* CsRbNaAs (P63mc), at 2 GPa: HSE06 theoretical smallest valence-to-conduction band gap at the same k-point 1.027 eV
* LiO2Br (No. 138), under biaxial strain of +2.4% in the (001) plane: HSE06+D3 theoretical smallest valence-to-conduction band gap at the same k-point 3.319 eV